{"compound": "rhombohedral Sb", "space_group": "R-3m", "method": "GGA-PBE", "cell parameter a [Å]": 4.378, "c [Å]": 11.54, "ρ [g/cm^3]": 6.330, "avg. NN distance r_NN [Å]": 2.951, "shortest interatomic contact [Å]": 2.951, "observed": "a = 4.307, c = 11.273 Å (rhombohedral, hexagonal axes), density = 6.691 g/cm³ (at STP)"}